DFT results

Q: What does r²SCAN+rVV10 give for a gain peak (mostly the O-H stretch of weakly hydrogen-bonded OH bonded to Si; the higher in wavenumber of 2 such) in the infrared difference spectrum (after less before, reacting groups only, field normal to the surface, 20 cm-1 line width) of the step Hf-O-H* + ZrCl4 → Hf-O-ZrCl3* + HCl (earlier: HfCl4 binds at O-H and loses Cl as HCl, then H2O replaces the grafted group's Cl with OH, releasing HCl (three times)) on α-cristobalite SiO$_2$(101) with a single-silanol density of 4.9 nm⁻² (in-plane cell area of 1.6 nm²) (remark: such values missed their lab check in r2SCAN+rVV10; the product may have lower forms)?
A: The harmonic wavenumber is 3695 cm-1.

Task: estimate the DFT-PBEsol result for the band of the scissor of BH2 bonded to Si (one mode per cell) at the reacting site after the step BH3(g) → BH2* + H* (at two bonded surface atoms (bare Si and bare Si)) on otherwise H-covered Si(110) (1.3 nm² cell) (remark: the product may have lower forms).
Answer: harmonic wavenumber 1042 cm-1